Computed values

single gas-phase pair of neutral Rb and Os atoms, lowest electronic state found, spin-unrestricted by scalar-relativistic r2SCAN => ⟨S²⟩(R = 0.35 Å) 3.80, ⟨S²⟩(R = 0.4 Å) 0.76, ⟨S²⟩(R = 0.45 Å) 0.75, ⟨S²⟩(R = 0.5 Å) 0.76, ⟨S²⟩(R = 0.6 Å) 0.76, ⟨S²⟩(R = 0.7 Å) 0.75
single gas-phase pair of neutral O and Re atoms, lowest electronic state found, spin-unrestricted by scalar-relativistic r2SCAN => ⟨S²⟩(R = 0.5 Å) 0.76, ⟨S²⟩(R = 0.6 Å) 0.75, ⟨S²⟩(R = 0.7 Å) 0.75, ⟨S²⟩(R = 0.8 Å) 0.75, ⟨S²⟩(R = 0.9 Å) 0.75, ⟨S²⟩(R = 1 Å) 0.76
single gas-phase pair of neutral Ne and Cl atoms, lowest electronic state found, spin-unrestricted by scalar-relativistic r2SCAN => ⟨S²⟩(R = 2.6 Å) 0.76, ⟨S²⟩(R = 2.8 Å) 0.76
single gas-phase pair of neutral Cr and Zr atoms, lowest electronic state found, spin-unrestricted by scalar-relativistic r2SCAN => ⟨S²⟩(R = 2 Å) 2.81
single gas-phase pair of neutral Li and Si atoms, lowest electronic state found, spin-unrestricted by scalar-relativistic r2SCAN => ⟨S²⟩(R = 0.6 Å) 0.78, ⟨S²⟩(R = 0.7 Å) 0.78, ⟨S²⟩(R = 0.8 Å) 0.78, ⟨S²⟩(R = 0.9 Å) 0.78, ⟨S²⟩(R = 1 Å) 0.78, ⟨S²⟩(R = 1.1 Å) 0.78
single gas-phase pair of neutral Cs and Au atoms, lowest electronic state found, spin-unrestricted by scalar-relativistic r2SCAN => ⟨S²⟩(R = 1.5 Å) 0.00, ⟨S²⟩(R = 1.6 Å) 0.00, ⟨S²⟩(R = 1.8 Å) 0.00, ⟨S²⟩(R = 2 Å) 0.00, ⟨S²⟩(R = 2.2 Å) 0.00, ⟨S²⟩(R = 2.4 Å) 0.00
single gas-phase pair of neutral Ne and Na atoms, lowest electronic state found, spin-unrestricted by scalar-relativistic r2SCAN => ⟨S²⟩(R = 0.1 Å) 3.75, ⟨S²⟩(R = 0.125 Å) 0.76, ⟨S²⟩(R = 0.15 Å) 0.75, ⟨S²⟩(R = 0.2 Å) 0.75, ⟨S²⟩(R = 0.25 Å) 3.78, ⟨S²⟩(R = 0.3 Å) 3.75
single gas-phase pair of neutral P and W atoms, lowest electronic state found, spin-unrestricted by scalar-relativistic r2SCAN => ⟨S²⟩(R = 1.2 Å) 0.94, ⟨S²⟩(R = 1.3 Å) 1.76, ⟨S²⟩(R = 1.4 Å) 3.77, ⟨S²⟩(R = 1.5 Å) 3.76, ⟨S²⟩(R = 1.6 Å) 3.77, ⟨S²⟩(R = 1.8 Å) 3.79
single gas-phase pair of neutral Fe and Zr atoms, lowest electronic state found, spin-unrestricted by scalar-relativistic r2SCAN => ⟨S²⟩(R = 1.2 Å) 0.24, ⟨S²⟩(R = 1.3 Å) 0.29, ⟨S²⟩(R = 1.4 Å) 0.29, ⟨S²⟩(R = 1.5 Å) 0.24, ⟨S²⟩(R = 1.6 Å) 0.17, ⟨S²⟩(R = 1.8 Å) 0.67
single gas-phase pair of neutral V and Tl atoms, lowest electronic state found, spin-unrestricted by scalar-relativistic r2SCAN => ⟨S²⟩(R = 1.3 Å) 12.01, ⟨S²⟩(R = 1.4 Å) 6.46, ⟨S²⟩(R = 1.5 Å) 6.42, ⟨S²⟩(R = 1.6 Å) 6.40, ⟨S²⟩(R = 1.8 Å) 12.01, ⟨S²⟩(R = 2 Å) 12.01
an isolated pair of neutral Si and Pb atoms, lowest electronic state found, spin-unrestricted by scalar-relativistic r2SCAN => ⟨S²⟩(R = 1.2 Å) 0.00, ⟨S²⟩(R = 1.3 Å) 0.00, ⟨S²⟩(R = 1.4 Å) 0.00, ⟨S²⟩(R = 1.5 Å) 0.00, ⟨S²⟩(R = 1.6 Å) 0.00, ⟨S²⟩(R = 1.8 Å) 0.00
single gas-phase pair of neutral Li and I atoms, lowest electronic state found, spin-unrestricted by scalar-relativistic r2SCAN => ⟨S²⟩(R = 0.1 Å) 2.00, ⟨S²⟩(R = 0.125 Å) 2.00, ⟨S²⟩(R = 0.15 Å) 0.82, ⟨S²⟩(R = 0.2 Å) 0.00, ⟨S²⟩(R = 0.25 Å) 0.00, ⟨S²⟩(R = 0.3 Å) 0.00
single gas-phase pair of neutral Ar and I atoms, lowest electronic state found, spin-unrestricted by scalar-relativistic r2SCAN => ⟨S²⟩(R = 3.25 Å) 0.76, ⟨S²⟩(R = 3.5 Å) 0.75
single gas-phase pair of neutral Fe and Pb atoms, lowest electronic state found, spin-unrestricted by scalar-relativistic r2SCAN => ⟨S²⟩(R = 0.35 Å) 2.01, ⟨S²⟩(R = 0.4 Å) 2.01, ⟨S²⟩(R = 0.45 Å) 0.00, ⟨S²⟩(R = 0.5 Å) 0.00, ⟨S²⟩(R = 0.6 Å) 0.00, ⟨S²⟩(R = 0.7 Å) 0.00
single gas-phase pair of neutral O and Sb atoms, lowest electronic state found, spin-unrestricted by scalar-relativistic r2SCAN => ⟨S²⟩(R = 1.1 Å) 0.76, ⟨S²⟩(R = 1.2 Å) 0.76, ⟨S²⟩(R = 1.3 Å) 0.76, ⟨S²⟩(R = 1.4 Å) 0.76, ⟨S²⟩(R = 1.5 Å) 0.76, ⟨S²⟩(R = 1.6 Å) 0.76
single gas-phase pair of neutral Zr and Os atoms, lowest electronic state found, spin-unrestricted by scalar-relativistic r2SCAN => ⟨S²⟩(R = 0.35 Å) 0.00, ⟨S²⟩(R = 0.4 Å) 2.01, ⟨S²⟩(R = 0.45 Å) 2.01, ⟨S²⟩(R = 0.5 Å) 2.01, ⟨S²⟩(R = 0.6 Å) 2.01, ⟨S²⟩(R = 0.7 Å) 2.00